Mg₂Ni₃Si in R-3m, no. 166; r2SCAN; dimensionless electron–phonon coupling (EPC) strength λ: 0.16; share of the total EPC constant due to the three lowest-frequency phonon branches: 26 %; SC transition temperature (Tc): 0.00 K; superconducting Tc from anisotropic theory: 0.00 K; electronic heat capacity coefficient renormalised by electron-phonon coupling: 6.2 mJ/(K² mol of formula units); electronic density of states N(EF) for both spin directions: 0.38 per eV per atom
Ti₃TaC₄ in Pm-3m, no. 221; r2SCAN; dimensionless electron–phonon coupling (EPC) strength λ: 0.38; share of the total EPC constant due to the three lowest-frequency phonon branches: 21 %; SC transition temperature (Tc): 0.45 K; superconducting Tc from anisotropic theory: 0.53 K; Tc^McMillan: 0.55 K; Allen–Dynes Tc: 0.55 K
ordered Ta₂W₀.₅Mo₀.₅ in P4/mmm, no. 123; PBEsol + SOC; dimensionless electron–phonon coupling (EPC) strength λ: 0.54; share of the total EPC constant due to the three lowest-frequency phonon branches: 31 %; SC transition temperature (Tc): 1.5 K; superconducting Tc from anisotropic theory: 1.8 K; Tc^McMillan: 1.8 K; Allen–Dynes Tc: 1.8 K
Hf in P63/mmc; r2SCAN; dimensionless electron–phonon coupling (EPC) strength λ: 0.79; share of the total EPC constant due to the three lowest-frequency phonon branches: 39 %; SC transition temperature (Tc): 4.1 K; superconducting Tc from anisotropic theory: 4.2 K; Tc^McMillan: 4.3 K; Allen–Dynes Tc: 4.5 K; vs measured: Hf (hcp, P63/mmc): electron–phonon coupling constant = 0.41 (by McMillan's formula, from Tc and Debye temperature with mu* = 0.17); Hf (hexagonal, P63/mmc): superconducting temperature = 0.13 K
Pd₅SnP in P4/mmm, no. 123; r2SCAN; dimensionless electron–phonon coupling (EPC) strength λ: 0.36; share of the total EPC constant due to the three lowest-frequency phonon branches: 39 %; SC transition temperature (Tc): 0.00 K; superconducting Tc from anisotropic theory: 0.18 K; electronic heat capacity coefficient renormalised by electron-phonon coupling: 9.8 mJ/(K² mol of formula units); electronic density of states N(EF) for both spin directions: 0.43 per eV per atom
Ba₄RhAgZn₂ in P-6m2, no. 187; r2SCAN; dimensionless electron–phonon coupling (EPC) strength λ: 0.26; share of the total EPC constant due to the three lowest-frequency phonon branches: 25 %; SC transition temperature (Tc): 0.00 K; superconducting Tc from anisotropic theory: 0.00 K; electronic heat capacity coefficient renormalised by electron-phonon coupling: 13 mJ/(K² mol of formula units); electronic density of states N(EF) for both spin directions: 0.56 per eV per atom
Hf2ZrN in Cmmm; PBEsol + SOC; dimensionless electron–phonon coupling (EPC) strength λ: 0.25; share of the total EPC constant due to the three lowest-frequency phonon branches: 33 %; SC transition temperature (Tc): 0.00 K; superconducting Tc from anisotropic theory: 0.00 K; electronic heat capacity coefficient renormalised by electron-phonon coupling: 4.5 mJ/(K² mol of formula units); electronic density of states N(EF) for both spin directions: 0.38 per eV per atom
Nb3AlC2 in P63/mmc; r2SCAN; dimensionless electron–phonon coupling (EPC) strength λ: 0.40; share of the total EPC constant due to the three lowest-frequency phonon branches: 15 %; SC transition temperature (Tc): 0.55 K; superconducting Tc from anisotropic theory: 0.63 K; Tc^McMillan: 0.68 K; Allen–Dynes Tc: 0.70 K
Pt₂SnSi₂ in P6₃/mmc, no. 194; PBEsol + SOC; dimensionless electron–phonon coupling (EPC) strength λ: 0.36; share of the total EPC constant due to the three lowest-frequency phonon branches: 27 %; SC transition temperature (Tc): 0.00 K; superconducting Tc from anisotropic theory: 0.12 K; electronic heat capacity coefficient renormalised by electron-phonon coupling: 4.5 mJ/(K² mol of formula units); electronic density of states N(EF) for both spin directions: 0.28 per eV per atom
Rh₃Tl₂S₂ in R-3m, no. 166; r2SCAN; dimensionless electron–phonon coupling (EPC) strength λ: 0.68; share of the total EPC constant due to the three lowest-frequency phonon branches: 20 %; SC transition temperature (Tc): 2.9 K; superconducting Tc from anisotropic theory: 3.3 K; Tc^McMillan: 3.2 K; Allen–Dynes Tc: 3.3 K
Fe3Pt2 in P4/mmm; PBEsol; electron-phonon coupling strength in the minority spin channel: 0.53; transport e-ph coupling strength of minority-spin electrons: 0.60
BaCuSn₂ in Cmcm, no. 63; PBEsol + SOC; dimensionless electron–phonon coupling (EPC) strength λ: 0.48; share of the total EPC constant due to the three lowest-frequency phonon branches: 41 %; SC transition temperature (Tc): 0.48 K; superconducting Tc from anisotropic theory: 0.60 K; Tc^McMillan: 0.56 K; Allen–Dynes Tc: 0.57 K